Ti2MoAl (space group Ama2)
functional: DFT-r2SCAN
ΔE_f: -0.27 eV/atom

CaCd2O3 (space group P-3m1)
functional: DFT-PBEsol
ΔE_f: -1.74 eV/atom

OsAlO4 (space group P21/c)
functional: DFT-r2SCAN
remark: doubtful
ΔE_f: -1.98 eV/atom

ZnCd5S4Se2 (space group Cm)
functional: r2SCAN+D4
remark: doubtful: it includes the strain energy of another functional's geometry
ΔE_f: -0.83 eV/atom